## bare TiN(100) surface, reaction Ru(cymene)(chd) → Ru(cymene)* + chd* (Ru(cymene)(chd) = (1,3-cyclohexadiene)(p-cymene)ruthenium) at a full inhibitor layer of bis(dimethylamino)dimethylsilane (bound by SiMe2(NMe2)2 → SiC4H12N* + C2H6N*; 1.1 per nm²), 1.78 nm² surface unit cell, gas-phase pressure of 10 Pa
transition-state theory on optB88-vdW//r2SCAN+rVV10 results
remark: not checked against measurements; a by-product's leaving isn't counted; a spectator ligand has slipped on or left its metal; an unconfirmed saddle; other bonds change too; the product can fall back, so it assumes a further step that takes 1 s; with estimated vibrations
log10 of the net rate per site in s⁻¹ at 150 °C, for this reaction in the absence of competing ones: -17.2
log10 of the net rate per site in s⁻¹ at 250 °C, for this reaction in the absence of competing ones: -14.4
log10 of the net rate per site in s⁻¹ at 350 °C, for this reaction in the absence of competing ones: -13.3

## amorphous HfO2 at 6.7 OH per nm² with surface O-MoO2Br* formed via O-H* + MoO2Br2 → O-MoO2Br* + HBr, reaction MoO2Br* + H2 → MoHOBr(OH)*, in-plane cell area 1.19 nm²
r2SCAN+rVV10 results
remark: not checked against measurements; one patch of a glass that a learned potential made
activation energy from the adsorbed state: 1.48 eV
energy of the transition state with respect to the separated reactants: 1.34 eV
reaction energy to the adsorbed products, relative to the separated reactants: 0.50 eV

## OH-terminated amorphous SiO2 (4.1 OH nm⁻²), reaction O-H* + RuO4 → O-RuO3(OH)* at a full inhibitor layer of (dimethylamino)dimethyl(octyl)silane (bound by SiMe2(nOct)(NMe2) + H* → SiC10H23* + C2H7N; 2.8 per nm²), less one molecule per cell,, 1.45 nm² surface unit cell, gas-phase pressure of 10 Pa
transition-state theory on r2SCAN+rVV10 results
remark: not checked against measurements; an unconfirmed saddle; one patch of a glass that a learned potential made; the product can fall back, so it assumes a further step that takes 1 s; the reference layer relaxed to a lower form; the slab has a lower form; with estimated vibrations
log10 of the net rate per site in s⁻¹ at 150 °C, for this reaction in the absence of competing ones: -22.2
log10 of the net rate per site in s⁻¹ at 250 °C, for this reaction in the absence of competing ones: -20.3
log10 of the net rate per site in s⁻¹ at 350 °C, for this reaction in the absence of competing ones: -19.0

## bare W(110) surface, reaction Hf(MeCp)2Me2 → Hf(MeCp)Me2* + MeCp* (Hf(MeCp)2Me2 = dimethylbis(methylcyclopentadienyl)hafnium) at a full inhibitor layer of acetic acid (bound by AcOH → C2H3O2* + ½ H2; 7.4 per nm²), less one molecule per cell,, in-plane cell area 1.48 nm²
r2SCAN+rVV10 results
remark: not checked against measurements; a surface atom is drawn up, over an unknown barrier; from a constrained structure, not a true saddle; the inhibitors move aside, over an unknown barrier
energy of the transition state with respect to the separated reactants: 6.39 eV